Calculated properties

* α-cristobalite SiO$_2$(101) with 2.4 OSiMe3 and 2.4 OH per nm², reaction O-H* + AlMe3 → O-AlMe2* + CH4 (first ligand exchange), simulation cell of area 1.63 nm²: HSE06-D3(BJ)//r²SCAN+rVV10 with a ωB97M-V cluster correction (remark: not checked against measurements) ΔE$_{ads}$ of the pre-reaction complex (negative when bound) -0.97 eV, final-state energy with the by-product desorbed, referenced to the isolated reactants -2.21 eV, reaction energy ΔE$_r$ before product desorption, referenced to the separated reactants -2.02 eV